{"formula": "Nb5Sr2O9", "sg": "P4/mmm, #123", "xc": "r2SCAN+rVV10", "principal plasma energy ratio ħω_p,mid/ħω_p,max": 1, "total solar absorptance of a smooth, flat surface [%]": 61, "luminous transmittance in daylight (10 nm film) [%]": 50, "localised surface plasmon Q factor (−ε1/ε2) for 633 nm light": 0.00, "reflectance at 633 nm [%]": 31, "polarised reflectance contrast ΔR at 633 nm [points]": 13}
{"formula": "Ni3Si", "sg": "Pm-3m", "xc": "r2SCAN", "principal plasma energy ratio ħω_p,mid/ħω_p,max": 1, "total solar absorptance of a smooth, flat surface [%]": 34, "luminous transmittance in daylight (10 nm film) [%]": 16.7, "localised surface plasmon Q factor (−ε1/ε2) for 555 nm light": 0.61, "reflectance at 555 nm [%]": 69, "polarised reflectance contrast ΔR at 555 nm [points]": 0}
{"formula": "RhPd2Be3", "sg": "P-3m1", "xc": "r2SCAN", "principal plasma energy ratio ħω_p,mid/ħω_p,max": 1, "total solar absorptance of a smooth, flat surface [%]": 41, "luminous transmittance in daylight (10 nm film) [%]": 26, "localised surface plasmon Q factor (−ε1/ε2) for 633 nm light": 0.14, "reflectance at 633 nm [%]": 57, "polarised reflectance contrast ΔR at 633 nm [points]": 0}
{"formula": "Sc3Te2Se", "sg": "C2/m, #12", "xc": "r2SCAN", "principal plasma energy ratio ħω_p,mid/ħω_p,max": 0.83, "total solar absorptance of a smooth, flat surface [%]": 54, "luminous transmittance in daylight (10 nm film) [%]": 66, "localised surface plasmon Q factor (−ε1/ε2) for 633 nm light": 0.17, "reflectance at 633 nm [%]": 35, "polarised reflectance contrast ΔR at 633 nm [points]": 8}